DFT results

Compound & Symmetry & Theory & Volume [Å³/atom] \\
\hline
monoclinic Se4Te3 & C2/m, monoclinic & vdW-DF3-opt2 & 29.8 \\